Within DFT-PBEsol, the neutral point defect V_Sn (site 1 of 2) in Cs3RbHg2Sn2 intermetallic (Pm) (32-atom cell) (remark: doubtful) is found to have a net spin magnetisation per cell of 0.206 Bohr magnetons and a largest local spin magnetic moment μ_spin of 0.006 Bohr magnetons.